Calculated properties

[PBE] Pb2TiSnO6 (Amm2), (010) surface, 16.0 Å film: average nearest-neighbour interatomic distance = 2.039 Å, distance between the top and bottom atomic planes of the slab = 15.85 Å, smallest interatomic separation = 1.763 Å
[PBE] La2 Sb1(100) (I4/mmm, tetragonal), 9.3 Å thin film: average nearest-neighbour interatomic distance = 3.275 Å, distance between the top and bottom atomic planes of the slab = 7.557 Å, smallest interatomic separation = 3.214 Å